First-principles data

Task: estimate the RPBE//rev-vdW-DF2 result for atomic O adsorbed on Mo(110) precovered with 1.7 PhEt per nm² (1.75 nm² cell, PhEt: ethylbenzene) (remark: the same calculation in rev-vdW-DF2 missed its lab check on clean surfaces; the search may have missed a lower arrangement of the layer).
Answer: reaction energy of formation from gaseous H₂O and gaseous H₂ -1.43 eV

Task: estimate the r2SCAN+rVV10//rev-vdW-DF2 result for Ru(cyclo[C(CH(CH2)(CH3))CHCHC(CH3)CHCH]) adsorbed on Ru(10-15) (remark: the same calculation in rev-vdW-DF2 missed its lab check).
Answer: energy of formation from Ru(s), CH₄(g) and H₂(g) 6.98 eV

Q: What does HISS give for amorphous InGaZnO₄ (quenching rate = 270 K/ps) with one O atom replaced by F (O site coordinated by two Ga (1.88, 2.22 Å) and two In (2.18, 2.30 Å) in the pristine host, Fermi level at CBM, relative to ½F₂ and ½O₂) (remark: a learned potential made the glass; not checked against measurements; one site in one model; may include the glass's own relaxation)?
A: The charged-state formation energy (q = +1) is -0.17 eV.

Task: estimate the rev-vdW-DF2 result for CH3CH(CH)OH adsorbed on Rh(111) (remark: this method missed its lab check; some starts fell apart, so it may be short-lived).
Answer: ΔE_form with CH₄, H₂O and H₂ gases as the energy reference 2.14 eV